Computed values

Cu2O(100) (native Cu oxide model, 5.6 bridging OH/nm²) vs. a-SiO2 (4.1 OH/nm²), initial uptake of RuO4 with no inhibitor, gas-phase precursor at a pressure of 10 Pa
functional: transition-state theory on optB88-vdW//r2SCAN+rVV10 (no better than guessing on published processes)
remark: r2SCAN+rVV10 missed its lab check on sticking probabilities; first steps on ideal surfaces, not a film's selectivity; one patch of a glass that a learned potential made; the limits are for a further step that takes 1 s or no time; the slab has a lower form; this approach missed its lab check on selectivity; uptake on oxidised Cu may be too high
lower limit of log10 of the uptake rate on oxidised Cu over that on SiO2 (150 °C): 10.1
lower limit of log10 of the uptake rate on oxidised Cu over that on SiO2 (250 °C): 3.5
lower limit of log10 of the uptake rate on oxidised Cu over that on SiO2 (350 °C): 0.8
upper limit of log10 of the uptake rate on oxidised Cu over that on SiO2 (150 °C): 22.2
upper limit of log10 of the uptake rate on oxidised Cu over that on SiO2 (250 °C): 21.1
upper limit of log10 of the uptake rate on oxidised Cu over that on SiO2 (350 °C): 20.3